With TASK, we obtain for substitutional As on the Ga site near the interface of HfO2 on GaAs(110) (7.1 Å into the GaAs from interface 2, the lower (110) face of GaAs against HfO2, at a site bonded to 4 As) (remark: one site in one model; shallow levels aren't counted) an equilibrium charge state with EF = E_VBM of GaAs of 2 e and a stable charge state at the CBM of GaAs of -2 e.